DFT results

Compound & System & Method & Remark & Result \\
\hline
amorphous InGaZnO4 (cooled at 270 K/ps) & O atom (bonded to 2 In and 1 Zn; to 2 In and 2 Zn without the defect; 3.56 Å from the defect) at interstitial H (charge -1; as H on metal; nearest metals In at 1.8 Å, Zn at 2.1 Å, In at 2.8 Å, Ga at 3.1 Å and Zn at 3.3 Å) & r2SCAN meta-GGA & not checked against measurements; a learned potential made the glass; usually not the lowest form at this charge; includes a lasting rearrangement of the glass; without the cell's charged background, about 0.2 eV higher per unit of positive charge; with the core hole its sign may differ & initial-state O 1s binding-energy shift (relative to its element's mean in the defect-free film) -0.58 eV; initial-state O 1s binding-energy shift (relative to the same atom without the defect) 0.01 eV \\
In$_{2}$O$_{3}$ (amorphous) & O atom (neighbours In at 2.06 Å (which has 4 O), In at 2.21 Å (4 O), In at 2.24 Å (5 O); 2.84 Å from the defect) at an O vacancy (charge 0; the missing O was bonded to 3 In; nearest metals In at 1.7 Å, In at 2.0 Å, In at 2.6 Å, In at 3.8 Å and In at 3.8 Å) & r2SCAN meta-GGA & not checked against measurements; a learned potential made the glass; it may ionize in a larger cell; with the core hole its sign may differ & initial-state O 1s binding-energy shift (relative to its element's mean in the defect-free film) 0.20 eV; initial-state O 1s binding-energy shift (relative to the same atom without the defect) 0.41 eV \\
amorphous Ga2O3 & O atom (bonded to 3 Ga; 2.73 Å from the defect) at an O vacancy (charge 0; the missing O was bonded to 3 Ga; nearest metals Ga at 1.6 Å, Ga at 1.6 Å, Ga at 3.0 Å, Ga at 3.1 Å and Ga at 3.8 Å) & r2SCAN meta-GGA & not checked against measurements; a learned potential made the glass; with the core hole its sign may differ & initial-state O 1s binding-energy shift (relative to its element's mean in the defect-free film) -0.08 eV; initial-state O 1s binding-energy shift (relative to the same atom without the defect) 0.01 eV \\
amorphous ternary oxide containing indium and zinc in a mole ratio of 1 to 5 & O atom (bonded to 2 In and 2 Zn; 2.71 Å from the defect) at an O vacancy (charge 0; the missing O was bonded to 4 Zn; nearest metals Zn at 1.7 Å, Zn at 1.9 Å, Zn at 2.1 Å, Zn at 2.8 Å and Zn at 2.9 Å) & r2SCAN meta-GGA & not checked against measurements; a learned potential made the glass; it may ionize in a larger cell; with the core hole its sign may differ & initial-state O 1s binding-energy shift (relative to its element's mean in the defect-free film) 0.01 eV; initial-state O 1s binding-energy shift (relative to the same atom without the defect) 0.21 eV \\
a-InGaZnO (In:Ga:Zn = 1:1:2) & O atom (bonded to 1 In, 1 Ga and 1 Zn; 3.88 Å from the defect) at interstitial H (charge -1; as H on metal; nearest metals Zn at 1.7 Å, In at 1.9 Å, Zn at 3.2 Å, Ga at 3.3 Å and Ga at 3.3 Å) & r2SCAN meta-GGA & not checked against measurements; a learned potential made the glass; usually not the lowest form at this charge; without the cell's charged background, about 0.2 eV higher per unit of positive charge; with the core hole its sign may differ & initial-state O 1s binding-energy shift (relative to its element's mean in the defect-free film) -0.06 eV; initial-state O 1s binding-energy shift (relative to the same atom without the defect) 0.01 eV \\
a-InGaZnO (In:Ga:Zn = 2:1:2) & O atom (bonded to 1 In, 2 Ga and 1 Zn; 3.90 Å from the defect) at an O vacancy (charge +2; the missing O was bonded to 2 In, 1 Ga and 1 Zn; nearest metals Zn at 2.0 Å, Ga at 2.4 Å, In at 2.4 Å, In at 2.4 Å and Zn at 3.2 Å) & r2SCAN meta-GGA & not checked against measurements; a learned potential made the glass; includes a lasting rearrangement of the glass; without the cell's charged background, about 0.2 eV higher per unit of positive charge; with the core hole its sign may differ & initial-state O 1s binding-energy shift (relative to its element's mean in the defect-free film) -0.22 eV; initial-state O 1s binding-energy shift (relative to the same atom without the defect) -0.41 eV \\
a-InGaZnO (In:Ga:Zn = 2:1:1) & O atom (of a hydroxyl; neighbours Ga at 1.96 Å (which has 4 O), Ga at 2.20 Å (5 O), In at 2.37 Å (5 O); H at 0.976 Å; 0.98 Å from the defect) at interstitial H (charge -1; as a hydroxyl; nearest metals Ga at 2.5 Å, Ga at 2.6 Å, In at 2.8 Å, Ga at 3.1 Å and Ga at 3.1 Å) & r2SCAN meta-GGA & not checked against measurements; a learned potential made the glass; it may ionize in a larger cell; metals trap two of the electrons, and in HSE06 such forms are almost never as stable as charge +1; includes a lasting rearrangement of the glass; without the cell's charged background, about 0.2 eV higher per unit of positive charge; with the core hole its sign may differ & initial-state O 1s binding-energy shift (relative to its element's mean in the defect-free film) 0.92 eV; initial-state O 1s binding-energy shift (relative to the same atom without the defect) 0.96 eV \\
amorphous In-Ga-Zn oxide (In:Ga:Zn = 5:1:3) & O atom (bonded to 2 In and 1 Ga; 3.04 Å from the defect) at interstitial H (charge -1; as a hydroxyl; nearest metals Ga at 2.4 Å, Ga at 2.5 Å, In at 2.6 Å, Zn at 3.0 Å and In at 3.1 Å) & r2SCAN meta-GGA & not checked against measurements; a learned potential made the glass; it may ionize in a larger cell; metals trap two of the electrons, and in HSE06 such forms are almost never as stable as charge +1; includes a lasting rearrangement of the glass; without the cell's charged background, about 0.2 eV higher per unit of positive charge; with the core hole its sign may differ & initial-state O 1s binding-energy shift (relative to its element's mean in the defect-free film) 0.06 eV; initial-state O 1s binding-energy shift (relative to the same atom without the defect) 0.18 eV \\
a-InGaZnO (In:Ga:Zn = 10:1:1) & O atom (bonded to 3 In; 2.97 Å from the defect) at an O vacancy holding one H (charge +1; as H on metal; the missing O was bonded to 4 In; nearest metals In at 2.2 Å, In at 2.2 Å, In at 2.5 Å, In at 3.1 Å and Zn at 3.4 Å) & r2SCAN meta-GGA & not checked against measurements; a learned potential made the glass; without the cell's charged background, about 0.2 eV higher per unit of positive charge; with the core hole its sign may differ & initial-state O 1s binding-energy shift (relative to its element's mean in the defect-free film) -0.27 eV; initial-state O 1s binding-energy shift (relative to the same atom without the defect) 0.07 eV \\
amorphous ternary oxide containing indium and gallium in a mole ratio of 1 to 2 & O atom (bonded to 2 In and 1 Ga; 3.55 Å from the defect) at an O vacancy holding one H (charge -1; as H on metal; the missing O was bonded to 4 In; nearest metals In at 2.0 Å, In at 2.1 Å, In at 2.2 Å, In at 2.8 Å and Ga at 3.3 Å) & r2SCAN meta-GGA & not checked against measurements; a learned potential made the glass; metals trap two of the electrons, and in HSE06 such forms are almost never as stable as charge +1; without the cell's charged background, about 0.2 eV higher per unit of positive charge; with the core hole its sign may differ & initial-state O 1s binding-energy shift (relative to its element's mean in the defect-free film) -0.39 eV; initial-state O 1s binding-energy shift (relative to the same atom without the defect) -0.47 eV \\
amorphous ternary oxide containing gallium and zinc in a mole ratio of 1 to 1 & O atom (bonded to 2 Ga and 1 Zn; 3.23 Å from the defect) at an O vacancy (charge 0; the missing O was bonded to 1 Ga and 3 Zn; nearest metals Zn at 1.5 Å, Ga at 1.7 Å, Zn at 1.8 Å, Zn at 2.5 Å and Ga at 3.3 Å) & r2SCAN meta-GGA & not checked against measurements; a learned potential made the glass; with the core hole its sign may differ & initial-state O 1s binding-energy shift (relative to its element's mean in the defect-free film) 0.19 eV; initial-state O 1s binding-energy shift (relative to the same atom without the defect) -0.12 eV \\
a-InGaZnO (In:Ga:Zn = 3:1:1) & O atom (bonded to 4 In; 3.17 Å from the defect) at an O vacancy (charge +2; the missing O was bonded to 2 In, 1 Ga and 1 Zn; nearest metals Zn at 2.1 Å, In at 2.5 Å, In at 2.5 Å, Ga at 2.7 Å and In at 3.5 Å) & r2SCAN meta-GGA & not checked against measurements; a learned potential made the glass; includes a lasting rearrangement of the glass; without the cell's charged background, about 0.2 eV higher per unit of positive charge; with the core hole its sign may differ & initial-state O 1s binding-energy shift (relative to its element's mean in the defect-free film) 0.10 eV; initial-state O 1s binding-energy shift (relative to the same atom without the defect) 0.03 eV \\
amorphous In-Ga-Zn oxide (In:Ga:Zn = 1:3:2) & O atom (bonded to 1 In and 2 Ga; 3.85 Å from the defect) at interstitial H (charge -1; as a hydroxyl; nearest metals Zn at 2.4 Å, In at 2.7 Å, In at 2.8 Å, Ga at 2.8 Å and Ga at 3.0 Å) & r2SCAN meta-GGA & not checked against measurements; a learned potential made the glass; it may ionize in a larger cell; metals trap two of the electrons, and in HSE06 such forms are almost never as stable as charge +1; without the cell's charged background, about 0.2 eV higher per unit of positive charge; with the core hole its sign may differ & initial-state O 1s binding-energy shift (relative to its element's mean in the defect-free film) -0.79 eV; initial-state O 1s binding-energy shift (relative to the same atom without the defect) -0.06 eV \\
amorphous In-Zn oxide (In:Zn = 1:3) & O atom (bonded to 2 In and 2 Zn; 2.81 Å from the defect) at an O vacancy holding two H (charge +2; as one H on metal and a hydroxyl; the missing O was bonded to 2 In and 2 Zn; nearest metals Zn at 1.8 Å, Zn at 2.3 Å, In at 2.5 Å, In at 2.6 Å and Zn at 2.8 Å) & r2SCAN meta-GGA & not checked against measurements; a learned potential made the glass; without the cell's charged background, about 0.2 eV higher per unit of positive charge; with the core hole its sign may differ & initial-state O 1s binding-energy shift (relative to its element's mean in the defect-free film) -0.08 eV; initial-state O 1s binding-energy shift (relative to the same atom without the defect) 0.22 eV \\
a-InGaZnO (In:Ga:Zn = 1:3:6) & O atom (neighbours Ga at 1.88 Å (which has 4 O), Zn at 1.98 Å (4 O), Zn at 2.10 Å (4 O), In at 2.25 Å (5 O)), quenched sample no. 2, free of defects & r2SCAN meta-GGA & not checked against measurements; a learned potential made the glass & initial-state O 1s binding-energy shift (relative to its element's mean in the defect-free film) 0.56 eV \\
amorphous In-Ga-Zn oxide (In:Ga:Zn = 1:2:1) & O atom (bonded to 1 In, 2 Ga and 1 Zn; 3.14 Å from the defect) at an O vacancy (charge 0; the missing O was bonded to 1 In, 2 Ga and 1 Zn; nearest metals In at 1.4 Å, Ga at 1.8 Å, Zn at 2.5 Å, Ga at 2.5 Å and Ga at 3.5 Å) & r2SCAN meta-GGA & not checked against measurements; a learned potential made the glass; with the core hole its sign may differ & initial-state O 1s binding-energy shift (relative to its element's mean in the defect-free film) -0.02 eV; initial-state O 1s binding-energy shift (relative to the same atom without the defect) -0.17 eV \\
a-InGaZnO (In:Ga:Zn = 3:1:2) & O atom (bonded to 1 In, 1 Ga and 1 Zn; 2.91 Å from the defect) at interstitial H (charge +1; as a hydroxyl; nearest metals Ga at 2.4 Å, In at 2.6 Å, In at 2.6 Å, Zn at 2.7 Å and In at 2.8 Å) & r2SCAN meta-GGA & not checked against measurements; a learned potential made the glass; without the cell's charged background, about 0.2 eV higher per unit of positive charge; with the core hole its sign may differ & initial-state O 1s binding-energy shift (relative to its element's mean in the defect-free film) 0.18 eV; initial-state O 1s binding-energy shift (relative to the same atom without the defect) 0.13 eV \\
amorphous In-Ga oxide (In:Ga = 1:1) & O atom (bonded to 1 In and 2 Ga; to 1 In and 3 Ga without the defect; 2.75 Å from the defect) at an O vacancy holding one H (charge -1; as H on metal; the missing O was bonded to 3 In and 1 Ga; nearest metals In at 2.0 Å, Ga at 2.1 Å, In at 2.2 Å, In at 2.4 Å and Ga at 3.2 Å) & r2SCAN meta-GGA & not checked against measurements; a learned potential made the glass; it may ionize in a larger cell; metals trap two of the electrons, and in HSE06 such forms are almost never as stable as charge +1; without the cell's charged background, about 0.2 eV higher per unit of positive charge; with the core hole its sign may differ & initial-state O 1s binding-energy shift (relative to its element's mean in the defect-free film) 0.41 eV; initial-state O 1s binding-energy shift (relative to the same atom without the defect) -0.17 eV \\
a-InGaZnO (In:Ga:Zn = 4:1:1) & O atom (bonded to 3 In; 3.93 Å from the defect) at interstitial H (charge +1; as a hydroxyl; nearest metals In at 2.7 Å, In at 2.7 Å, In at 2.8 Å, In at 3.0 Å and In at 3.1 Å) & r2SCAN meta-GGA & not checked against measurements; a learned potential made the glass; the structure isn't a minimum in HSE06; includes a lasting rearrangement of the glass; without the cell's charged background, about 0.2 eV higher per unit of positive charge; with the core hole its sign may differ & initial-state O 1s binding-energy shift (relative to its element's mean in the defect-free film) -0.42 eV; initial-state O 1s binding-energy shift (relative to the same atom without the defect) -0.01 eV \\